With r2SCAN, we obtain for Nb2SnO6 (C2/c) an average nearest-neighbor distance at the 6-coordinate Nb site of 2.013 Å.
With r2SCAN, we obtain for HfNb3N4 (C2/m) an average nearest-neighbor distance at the 6-coordinate Nb site of 2.248 Å.
Calculations on Nb5CrN6 (C2/m) with PBEsol (remark: not the ground state) yield an average nearest-neighbor distance at the 6-coordinate Nb site of 2.193 Å.
Calculations on NbPt2Se6 (C2/m) with r2SCAN+D3(BJ) yield an average nearest-neighbor distance at the 6-coordinate Nb site of 2.608 Å.
With HSE06, we obtain for RbNbP2O8 (C2/m) an average nearest-neighbor distance at the 6-coordinate Nb site of 1.948 Å.
With rev-vdW-DF2, we obtain for NbSn3S3Se5 (Pm) an average nearest-neighbor distance at the 6-coordinate Nb site of 2.541 Å.
Calculations on NbW3SSe7 (Cm) with r2SCAN+D3(BJ) yield an average nearest-neighbor distance at the 6-coordinate Nb site of 2.568 Å.
With PBEsol, we obtain for Nb3Hf2Ta3C8 (P2/m) an average nearest-neighbor distance at the 6-coordinate Nb site of 2.232 Å.